1. CuAg5Cl8 (I-4): r2SCAN+U+rVV10 mean Bader basin volume (Ag) 18.8 Å³, mean Bader basin volume (Cu) 12.5 Å³, mean Bader basin volume (Cl) 25.3 Å³
2. T2 phase W5SiB2: r²SCAN mean Bader basin volume (W) 14.0 Å³, mean Bader basin volume (Si) 13.2 Å³, mean Bader basin volume (B) 8.9 Å³
3. Sc2K2P2O (I4/mmm): r²SCAN mean Bader basin volume (K) 22.2 Å³, mean Bader basin volume (Sc) 10.3 Å³, mean Bader basin volume (P) 37.3 Å³, mean Bader basin volume (O) 13.9 Å³
4. Al4Ga2Ca (P4_2/mnm): r²SCAN mean Bader basin volume (Ca) 14.4 Å³, mean Bader basin volume (Ga) 29.8 Å³, mean Bader basin volume (Al) 14.3 Å³
5. RuLa6Ge2 (P-62m): r²SCAN mean Bader basin volume (La) 26.2 Å³, mean Bader basin volume (Ru) 31.7 Å³, mean Bader basin volume (Ge) 33.9 Å³
6. Pd3ScBa2Sb4 (P-4m2): r2SCAN+rVV10 mean Bader basin volume (Ba) 26.4 Å³, mean Bader basin volume (Sc) 13.0 Å³, mean Bader basin volume (Pd) 23.2 Å³, mean Bader basin volume (Sb) 29.4 Å³
7. RhAsO4 (Cmmm): r²SCAN mean Bader basin volume (Rh) 11.1 Å³, mean Bader basin volume (As) 6.5 Å³, mean Bader basin volume (O) 10.5 Å³
8. Ir3Rh (Pm-3m): r²SCAN mean Bader basin volume (Rh) 12.7 Å³, mean Bader basin volume (Ir) 14.5 Å³
9. In8Ag3Ca3 (Immm): r²SCAN mean Bader basin volume (Ca) 15.5 Å³, mean Bader basin volume (Ag) 22.4 Å³, mean Bader basin volume (In) 28.3 Å³
10. KClO3 (Pnma): r²SCAN mean Bader basin volume (K) 19.8 Å³, mean Bader basin volume (Cl) 12.3 Å³, mean Bader basin volume (O) 17.3 Å³
11. Rh2Sc3Ge4 (C2/m): r²SCAN mean Bader basin volume (Sc) 11.5 Å³, mean Bader basin volume (Rh) 19.9 Å³, mean Bader basin volume (Ge) 20.8 Å³
12. Pt4IrTi5 (P4/mmm): r²SCAN mean Bader basin volume (Ti) 9.6 Å³, mean Bader basin volume (Ir) 20.3 Å³, mean Bader basin volume (Pt) 21.1 Å³
13. Sn3ZnAu4Ca2 (P-4m2): r²SCAN mean Bader basin volume (Ca) 15.5 Å³, mean Bader basin volume (Au) 27.9 Å³, mean Bader basin volume (Zn) 16.6 Å³, mean Bader basin volume (Sn) 23.7 Å³
14. PdPS (Pbcn): r2SCAN+rVV10 mean Bader basin volume (Pd) 18.1 Å³, mean Bader basin volume (P) 14.9 Å³, mean Bader basin volume (S) 21.4 Å³
15. CuYbGe (P6_3/mmc): r²SCAN mean Bader basin volume (Yb) 15.9 Å³, mean Bader basin volume (Cu) 17.1 Å³, mean Bader basin volume (Ge) 24.3 Å³
16. Rb4Tc6S13 (C2/c): r²SCAN mean Bader basin volume (Rb) 28.6 Å³, mean Bader basin volume (Tc) 12.7 Å³, mean Bader basin volume (S) 28.0 Å³
17. Ti3Zn4Al2 (C2/m): r²SCAN mean Bader basin volume (Ti) 12.0 Å³, mean Bader basin volume (Zn) 18.6 Å³, mean Bader basin volume (Al) 13.2 Å³
18. MoNbTa2 (Fm-3m): r²SCAN mean Bader basin volume (Ta) 17.0 Å³, mean Bader basin volume (Nb) 16.3 Å³, mean Bader basin volume (Mo) 18.8 Å³
19. InCa2SbO6 (C2/m): r²SCAN mean Bader basin volume (Ca) 12.1 Å³, mean Bader basin volume (In) 11.2 Å³, mean Bader basin volume (Sb) 8.7 Å³, mean Bader basin volume (O) 13.7 Å³
20. Na2CoCl6 (P21/c): r2SCAN+U mean Bader basin volume (Na) 9.6 Å³, mean Bader basin volume (Co) 8.5 Å³, mean Bader basin volume (Cl) 28.8 Å³
21. SnAu6Sb2 (Fdd2): r²SCAN mean Bader basin volume (Au) 22.3 Å³, mean Bader basin volume (Sn) 19.2 Å³, mean Bader basin volume (Sb) 22.0 Å³
22. TiNi4Rh (F-43m): r²SCAN mean Bader basin volume (Ti) 9.4 Å³, mean Bader basin volume (Ni) 11.2 Å³, mean Bader basin volume (Rh) 16.7 Å³
23. K3BiOs2O9 (P-3m1): r²SCAN mean Bader basin volume (K) 16.6 Å³, mean Bader basin volume (Bi) 16.2 Å³, mean Bader basin volume (Os) 10.1 Å³, mean Bader basin volume (O) 13.0 Å³
24. Zr2Rh5Ge (Pbam): r²SCAN mean Bader basin volume (Zr) 11.8 Å³, mean Bader basin volume (Rh) 16.9 Å³, mean Bader basin volume (Ge) 13.9 Å³
25. Co5As2 (P6_3cm): r²SCAN mean Bader basin volume (Co) 10.5 Å³, mean Bader basin volume (As) 14.3 Å³
26. CaMg2WO6 (R3): r²SCAN mean Bader basin volume (Ca) 11.5 Å³, mean Bader basin volume (Mg) 4.8 Å³, mean Bader basin volume (W) 8.7 Å³, mean Bader basin volume (O) 14.2 Å³
27. Ca3SbP (Pnma): r2SCAN+rVV10 mean Bader basin volume (Ca) 16.1 Å³, mean Bader basin volume (Sb) 61.8 Å³, mean Bader basin volume (P) 41.8 Å³
28. skutterudite Ru4NdSb12: r²SCAN mean Bader basin volume (Nd) 22.3 Å³, mean Bader basin volume (Ru) 19.4 Å³, mean Bader basin volume (Sb) 25.5 Å³
29. PtAsSe (P2_13): r²SCAN mean Bader basin volume (Pt) 19.6 Å³, mean Bader basin volume (As) 17.5 Å³, mean Bader basin volume (Se) 20.8 Å³
30. Pt3Ba2Ge5 (Ibam): r²SCAN mean Bader basin volume (Ba) 23.8 Å³, mean Bader basin volume (Pt) 24.2 Å³, mean Bader basin volume (Ge) 18.3 Å³
31. In7Ag4Ca3 (C2/m): r²SCAN mean Bader basin volume (Ca) 15.5 Å³, mean Bader basin volume (Ag) 26.1 Å³, mean Bader basin volume (In) 26.5 Å³
32. V4MnK2O12 (P2_1/c): r2SCAN+U mean Bader basin volume (K) 19.4 Å³, mean Bader basin volume (Mn) 9.4 Å³, mean Bader basin volume (V) 7.8 Å³, mean Bader basin volume (O) 17.6 Å³